DFT results

crystal & system & method & remark & adsorption energy prior to reaction (negative values indicate binding) [eV] & reaction energy from separated reactants to separated products [eV] & energy of reaction with all products still adsorbed, relative to the isolated reactants [eV] & E_des of the gas-phase product [eV] \\
\hline
(101)-oriented alpha-cristobalite SiO2 with a silanol number of 4.9 OH/nm2 (all single silanols) & reaction O-Ge(OMe)3* + Te(SiMe3)2 → O-Ge(OMe)2(Te(SiMe3))* + SiMe3(OMe) (ligand swap with a co-reactant; following O-H* + Ge(OMe)4 → O-Ge(OMe)3* + MeOH; the grafted Ge is bonded to one O of the surface), lateral cell size 1.63 nm² & HSE06-D3(BJ)//r2SCAN+rVV10 with a ωB97M-V cluster correction & not checked against measurements & -0.97 & -1.17 & -1.73 & 0.55 \\